Calculations on a freestanding (101)-oriented tetragonal Hf0.5Zr0.5O2 (P42/nmc) thin film with a thickness of 6 cation layers (indexed on a 3.6 × 3.6 × 5.2 Å cell, Hf and Zr in alternate planes, bare, doped with 2 Y for Hf and 1 O vacancy per 45 Å² cell, dopants in the second cation layer) with LDA on r2SCAN+rVV10 geometries (remark: not checked against measurements) yield an energy to dissolve bixbyite Y2O3 in the host and precipitate monoclinic HfO2 of -0.722 eV per Y and a change in vacuum-level discontinuity on dopant incorporation (surface near the dopants minus remote surface) of -1.03 eV.
With r2SCAN+rVV10, we obtain for a freestanding (101)-oriented tetragonal HfO2 (P42/nmc) thin film with a thickness of 6 cation layers (indexed on a 3.6 × 3.6 × 5.2 Å cell, bare, doped with 2 Y for Hf and 1 O vacancy per 45 Å² cell, dopants in the second cation layer) (remark: not checked against measurements; the doped film is only metastable) an energy to dissolve bixbyite Y2O3 in the host and precipitate monoclinic HfO2 of -0.666 eV per Y and a change in vacuum-level discontinuity on dopant incorporation (surface near the dopants minus remote surface) of -1.14 eV.